silicon nitride (P31c) (α-Si3N4-type, uniaxial-stress tension in the [0001] direction, remaining stresses relaxed) was studied in r2SCAN, where its true tensile stress at 30% strain equals 58.1 GPa.